DFT results

| Formula | Case | Functional | Remark | Result |
|---|---|---|---|---|
| Pd atom occupying an W site in amorphous Ni55W45 | unweighted average over sites | r²SCAN | not checked against measurements; a learned potential made the glass; only 1 site gave a value; sites were chosen for an easy hop of the host's atom | defect-pair binding energy with a neighbouring V_W (positive: attractive, negative: repulsive) 0.20 eV; energy barrier for hopping into an adjacent W vacancy 0.41 eV |
| Ga atom occupying an W site in amorphous W4N | unweighted average over sites | PBEsol on r2SCAN geometries | not checked against measurements; a learned potential made the glass; sites were chosen for an easy hop of the host's atom | defect-pair binding energy with a neighbouring V_W (positive: attractive, negative: repulsive) 0.25 eV |
| V atom occupying an W site in amorphous WSi2 | unweighted average over sites | PBEsol on r2SCAN geometries | not checked against measurements; a learned potential made the glass; sites were chosen for an easy hop of the host's atom | defect-pair binding energy with a neighbouring V_W (positive: attractive, negative: repulsive) -0.12 eV; energy barrier for hopping into an adjacent W vacancy 2.02 eV; activation energy offset from tungsten self-diffusion by vacancy hopping (migration energy difference minus vacancy binding energy) -0.21 eV |
| Ru atom occupying an W site in amorphous W39Si23N38 | unweighted average over sites | RPBE on r2SCAN geometries | not checked against measurements; a learned potential made the glass; some hops differ from the host atom's; sites were chosen for an easy hop of the host's atom | defect-pair binding energy with a neighbouring V_W (positive: attractive, negative: repulsive) 0.16 eV |
| Ta on W's site in amorphous W64B20N16 | mean over sites | r²SCAN | not checked against measurements; a learned potential made the glass; sites were chosen for an easy hop of the host's atom | defect-pair binding energy with a neighbouring V_W (positive: attractive, negative: repulsive) 0.36 eV; energy barrier for hopping into an adjacent W vacancy 0.59 eV; activation energy offset from tungsten self-diffusion by vacancy hopping (migration energy difference minus vacancy binding energy) -0.65 eV |
| La atom occupying an W site in amorphous W50Si20N30 | unweighted average over sites | PBEsol on r2SCAN geometries | not checked against measurements; a learned potential made the glass; the glass settled further at some sites; some hops differ from the host atom's; sites were chosen for an easy hop of the host's atom | defect-pair binding energy with a neighbouring V_W (positive: attractive, negative: repulsive) 1.90 eV |